Computed values

PBEsol ΔSCF on r²SCAN+rVV10 geometries run on surface-hydroxylated m-ZrO2(-111) (4.5 OH_br/nm²), surface O atom (bonded to 3 Zr, and to C of the adsorbate; 0.9 Å below the adsorbate-free surface's top heavy atom) beside intact adsorbed HCOOH, coverage 0.75 per nm² (remark: its lab check passed, but had no case like this; at best metastable, as a reacted form is lower; a bond of the surface opens) finished: O 1s BE (vs. E_vac of the adsorbate-free surface, one-point calibration to experiment) = 536.32 eV, ΔEB(O 1s) relative to the substrate line = 1.49 eV
RPBE//rev-vdW-DF2 run on the reaction Al(CH3)* → Al* + CH3* on Al/Co-terminated CoAl(110) finished: reaction barrier measured from the adsorbed reactant = 1.66 eV
r2SCAN run on 4H-silicon carbide (P6_3mc), complex formed by the H interstitial and antisite C on the Si sublattice, 4H polytype, charge -1, Cs symmetry finished: C-H bond distance at the defect site = 1.101 angstrom, total spin magnetic moment = 0 μ_B
rev-vdW-DF2 run on gaseous W(C5H15N2Si)(NtBu)2Br (C5H15N2Si has SMILES CN(C)[N-][Si](C)(C)C), from the crystal with space group P21/c, 4 formula units per primitive cell, an ordered model of a disordered crystal finished: dipole moment magnitude = 4.06 D, mean W–Br bond distance = 2.499 angstrom, mean W–N bond distance = 1.954 angstrom
optB88-vdW//rev-vdW-DF2 run on the reaction CHCH2OH* → CCH2OH* + H* on Ir(111) (remark: the same calculation in rev-vdW-DF2 missed its lab check) finished: reaction barrier measured from the adsorbed reactant = 0.40 eV
rev-vdW-DF2//r²SCAN+rVV10 run on β-Si3N4(0001) with 6.0 OH and 6.0 NH per nm², reaction O-H* + MoF6 → O-MoF5* + HF, 1.50 nm² cell (remark: not checked against measurements; the slab has a lower form) finished: E(adsorbed products) − E(separated reactants) = -0.22 eV, ΔEr for non-interacting reactants going to non-interacting products = -0.13 eV, desorption energy of the gaseous by-product = 0.09 eV
transition-state theory on ωB97M-V//r²SCAN+rVV10 run on amorphous SiO2 surface bearing 4.1 OH groups per nm², reaction O-H* + Ru(tmm)(CO)3 → O-Ru(CO)3(tmm·H)* (Ru(tmm)(CO)3 = tricarbonyl(trimethylenemethane)ruthenium) at a full inhibitor layer of pivalic acid (bound by tBuCOOH + OH* → C5H9O2* + H2O; 2.8 per nm²), less one molecule per cell,, 1.45 nm² cell, gas at 10 Pa (remark: not checked against measurements; an unconfirmed saddle; one patch of a glass that a learned potential made; the slab has a lower form; with estimated vibrations) finished: Arrhenius activation energy of the surface reaction starting from the adsorbed state at 250 °C = 1.50 eV, log10 of the surface reaction rate constant relative to the adsorbed state, k in s⁻¹, T = 250 °C = -1.6, base-10 logarithm of the reverse rate coefficient in s⁻¹ at 250 °C = -0.1, log10 of the forward rate per site in s⁻¹ at 250 °C, ignoring the reverse reaction = -8.8
optB88-vdW//rev-vdW-DF2 run on loss of one CH3CH(CH2)CH3 ligand from Al(CH3CH(CH2)CH3)3Cl* to form Al(CH3CH(CH2)CH3)2Cl* + CH3CH(CH2)CH3* on the Al-terminated Al3Ti(110) facet (remark: this method puts whole depositions too far uphill) finished: ΔEr (each adsorbed species calculated separately) = -0.20 eV